{"compound": "Ga2 Pt1 Sc2", "space_group": "P4/mbm, no. 127", "method": "DFT (r2SCAN)", "spectral reflectance R(λ) at 450 nm [%]": 48, "spectral reflectance R(λ) at 550 nm [%]": 45, "spectral reflectance R(λ) at 633 nm [%]": 44, "spectral reflectance R(λ) at 650 nm [%]": 45}